First-principles data

- Ba$_2$SrIn$_2$As$_3$P (Cm): rev-vdW-DF2 (remark: doubtful: it includes the strain energy of another functional's geometry) E$_{mix}$ (ref. Ba$_2$SrIn$_2$As$_4$ and Ba$_2$SrIn$_2$P$_4$, both C2/m) 5.641 meV atom⁻¹